DFT results

compound; symmetry; case; measured; method; calculated band gap [eV]
Sr2C6(CO3)F2; Amm2; -; -; DFT-HSE06; 0.3
RuSeS; Pmn21; -; -; DFT-HSE06; 1.5
TaSbO3; I-4; -; -; DFT-HSE06; 1.6
LiLuAu2Cl6; P-1; -; -; DFT-r2SCAN; 2.6
Lu3SeSF5; R3m; -; -; DFT-HSE06; 3.0
BeF2; I4/mcm; -; -; DFT-HSE06; 10.5
YMoC2; Pnma; -; -; DFT-PBE; 0.0
Pt2TeI2; I-4m2; -; -; DFT-HSE06; 1.2
LuMn4Si2; Cmmm; -; -; DFT-r2SCAN; 0.0
EuY2O4; Cmcm; -; -; DFT-r2SCAN; 0.1
Sr2YSbO6; P21/c; -; -; G0W0 with spin-orbit coupling; 6.5
AlP3O9; C2/c; start: r²SCAN; -; GW (G0W0 from r²SCAN); 9.7
ilmenite-type MgTiO3; -; -; band gap 3.7 eV (298 K); DFT-HSE06; 5.3
Mg2NbN3; C2/c; -; -; DFT-HSE06; 2.4
CaPb2Br6; R-3m; -; -; DFT-HSE06; 3.5
B1 BaO; -; -; band gap 4.2 eV (single crystal); evGW0; 4.0
Ag2SiP2; I-42d; -; -; HSEsol; 0.4
NaAl(CO3)(OH)2; Imma; -; -; DFT-HSE06; 7.1
RbLuHfO4; P2/m; -; -; HSEsol; 5.2
TaZnCN; P63mc; -; -; DFT-HSE06; 0.9
Y2Co3; Immm; -; -; DFT-PBE; 0.0
Mo5O14Cl2; Cm; -; -; DFT-r2SCAN; 1.9
Sr8NiSn; I4/mmm; NM calculation; -; DFT-r2SCAN; 0.0
ordered Te4I0.5Br0.5; P1; -; -; optB86b-vdW; 0.5